{"formula": "α-cristobalite SiO2(101) with 4.9 Si-H per nm²", "case": "etch step (*O)3SiH + HF(g) → (*O)3SiF + H2(g) (HF replacing H), 1.63 nm² cell", "xc": "RPBE//r2SCAN+rVV10", "remark": "not checked against measurements", "reactant adsorption energy (negative if bound) [eV]": -0.03, "overall reaction energy (isolated reactants to isolated products) [eV]": -1.24, "reaction energy from separated reactants to adsorbed products [eV]": -1.20, "desorption energy of the gas-phase product [eV]": -0.04}
{"formula": "amorphous HfO2 (6.7 OH/nm²)", "case": "etch step HCl(g) → Cl (on 1 Hf) + H (on 1 O) (HCl splitting its H-Cl bond, starting over Hf and O), 1.19 nm² cell", "xc": "RPBE//r2SCAN+rVV10", "remark": "not checked against measurements; one patch of a glass that a learned potential made", "adsorption energy before reaction (negative if bound) [eV]": -0.03, "reaction energy from the separated reactants to the product [eV]": -0.31}
{"formula": "Si(100)-(2×1) passivated with one H per dimer atom (two per dimer)", "case": "etch step (*Si)2(*SiH)SiF + H2O2(g) → (*Si)(*SiH)SiF(OH) + *Si(OH) (H2O2 breaking the Si-Si back bond), 1.18 nm² cell", "xc": "ωB97M-V//r2SCAN+rVV10", "remark": "not checked against measurements", "adsorption energy before reaction (negative if bound) [eV]": -0.41, "reaction energy from the separated reactants to the product [eV]": -4.74}
{"formula": "otherwise H-terminated 4H-SiC(0001)", "case": "reaction SiCl2(g) + CH3* → CH2(SiHCl2)* (insertion in a surface bond) at a surface Si atom, a neighbouring Si bears H, 0.98 nm² cell", "xc": "rev-vdW-DF2//r2SCAN+rVV10", "remark": "not checked against measurements", "adsorption energy before reaction (negative if bound) [eV]": -0.35, "reaction energy relative to the separated reactants [eV]": -1.31}
{"formula": "H-covered InP(001)-2×2", "case": "reaction AsH3(g) + H* → AsH2* + H2(g) (exchange with a surface group; the molecule's H atom bonds to the surface group's H atom, and the rest of the molecule stays on the surface) at a surface P atom, one H on each dimer, 1.39 nm² cell", "xc": "rev-vdW-DF2//r2SCAN+rVV10", "remark": "not checked against measurements", "adsorption energy before reaction (negative if bound) [eV]": -0.30, "reaction energy ΔE, separated reactants → separated products [eV]": 0.26, "reaction energy from separated reactants to adsorbed products, before desorption [eV]": 0.18, "E_des of the gaseous product [eV]": 0.08}
{"formula": "hydroxylated anatase TiO2(001) with 4.7 terminal OH/nm²", "case": "reaction O-H* + SiCl4 → O-SiCl3* + HCl (first ligand exchange), 1.28 nm² cell", "xc": "RPBE//r2SCAN+rVV10", "remark": "not checked against measurements; a more strongly bound state lies off this path", "adsorption energy before reaction (negative if bound) [eV]": 0.24}
{"formula": "bare Si(001)-2×1 surface with one Ge atom buried just below the reaction site", "case": "reaction GeH4(g) → GeH3* + H* (dissociative adsorption) at the two atoms of one dimer (bare Si and bare Si), 2.36 nm² cell", "xc": "r2SCAN+rVV10", "remark": "not checked against measurements", "adsorption energy before reaction (negative if bound) [eV]": -0.46, "reaction energy relative to the separated reactants [eV]": -2.42}
{"formula": "hydroxylated wurtzite ZnO(10-10), with 3.0 terminal OH, 3.0 bridging OH and 3.0 H2O per nm²", "case": "reaction O-H* + Hf(NEtMe)4 → O-Hf(NEtMe)3* + HNEtMe (first ligand exchange), 1.34 nm² cell", "xc": "rev-vdW-DF2//r2SCAN+rVV10", "remark": "not checked against measurements", "adsorption energy before reaction (negative if bound) [eV]": -1.10, "reaction energy ΔE, separated reactants → separated products [eV]": -1.52, "reaction energy from separated reactants to separated products, best site found [eV]": -1.58, "reaction energy from separated reactants to adsorbed products, before desorption [eV]": -1.28}
{"formula": "TiN(100) surface without adsorbates", "case": "reaction SiH(NMe2)3 → SiH(NMe2)2* + NMe2* (dissociative adsorption), 1.16 nm² cell", "xc": "RPBE//r2SCAN+rVV10", "remark": "not checked against measurements; its electronic state is in doubt", "adsorption energy before reaction (negative if bound) [eV]": 1.32, "reaction energy relative to the separated reactants [eV]": 1.42, "reaction energy ΔE, separated reactants → product, at the most favorable site found [eV]": 0.65}
{"formula": "monolayer MoS2", "case": "etch step ClF3(g) → ClF2 (near the surface, with no covalent bond to it) + F (on 1 S), where the ClF2 is held as an anion (ClF3 breaking its Cl-F bond), 1.40 nm² cell", "xc": "HSE06-D3(BJ)//r2SCAN+rVV10", "remark": "not checked against measurements", "adsorption energy before reaction (negative if bound) [eV]": -0.32, "reaction energy from the separated reactants to the product [eV]": -0.36}
{"formula": "otherwise H-passivated Ge(001)-2×1 surface", "case": "reaction Si4H10(g) → Si2H5* + Si2H5* (dissociative adsorption) at the two atoms of one dimer (bare Ge and bare Ge), 2.56 nm² cell", "xc": "r2SCAN+rVV10", "remark": "not checked against measurements", "adsorption energy before reaction (negative if bound) [eV]": -0.66, "reaction energy relative to the separated reactants [eV]": -2.34}
{"formula": "hydroxylated rutile SnO2(110) with 4.7 terminal OH and 4.7 μ-OH per nm²", "case": "reaction O-H* + SnI4 → O-SnI3* + HI (first ligand exchange), 1.29 nm² cell", "xc": "rev-vdW-DF2//r2SCAN+rVV10", "remark": "not checked against measurements; sensitive to the slab's thickness", "adsorption energy before reaction (negative if bound) [eV]": -0.54}
{"formula": "β-Si3N4(0001) surface with 6.0 NH2 groups and 6.0 NH groups per nm²", "case": "etch step (*N)2TiF2 + HF(g) → (*N)TiF3 + *NH (HF breaking the Ti-N back bond; once the site has reacted with 1 HF; Ti in place of the reacting Si atom; the site also has a dative bond to *NH2), 1.50 nm² cell", "xc": "RPBE//r2SCAN+rVV10", "remark": "not checked against measurements; a lower adsorbed state, with the proton already passed, may exist", "reactant adsorption energy (negative if bound) [eV]": -0.45}
{"formula": "hydroxylated hexagonal La2O3(0001) with a surface OH concentration of 10.0 × 10¹⁴ cm⁻²", "case": "reaction O-H* + Hf(NMe2)4 → O-Hf(NMe2)3* + HNMe2 (first ligand exchange), 1.20 nm² cell", "xc": "HSE06-D3(BJ)//r2SCAN+rVV10", "remark": "not checked against measurements", "adsorption energy before reaction (negative if bound) [eV]": -2.25, "reaction energy ΔE, separated reactants → separated products [eV]": -1.67, "reaction energy from separated reactants to separated products, best site found [eV]": -2.63, "reaction energy from separated reactants to adsorbed products, before desorption [eV]": -2.26, "E_des of the gaseous product [eV]": 0.59}
{"formula": "(0001) LaF3 surface", "case": "ligand transfer F* + SiHCl(CH3)2 → Cl* + SiHF(CH3)2, which hands Cl to a top La atom (originally bonded to 9 F), 1.33 nm² cell", "xc": "RPBE//r2SCAN+rVV10", "remark": "not checked against measurements", "adsorption energy before reaction (negative if bound) [eV]": 0.36, "overall reaction energy, separated reactants to separated products [eV]": -0.18, "reaction energy from the separated reactants to the adsorbed products, before desorption [eV]": 0.88}
{"formula": "bare bixbyite In2O3(111)", "case": "ligand transfer O* + COF2 → O-COF* + F*, which hands F to a top In atom (originally bonded to 5 O), 1.78 nm² cell", "xc": "ωB97M-V//r2SCAN+rVV10", "remark": "not checked against measurements", "adsorption energy before reaction (negative if bound) [eV]": -1.51, "reaction energy from the separated reactants to the product [eV]": -1.44}
{"formula": "Ir(111), with a quarter layer of O in fcc hollows (2×2)", "case": "etch step *Ir + *OH + HF(g) → *Ir-F + H2O(g) (HF turning OH into H2O; once the site has reacted with 1 HF), 1.02 nm² cell", "xc": "RPBE//r2SCAN+rVV10", "remark": "not checked against measurements", "adsorption energy before reaction (negative if bound) [eV]": -0.02, "overall reaction energy, separated reactants to separated products [eV]": -0.02, "reaction energy from the separated reactants to the adsorbed products, before desorption [eV]": -0.66, "desorption energy (E_des) of the gas-phase product [eV]": 0.64}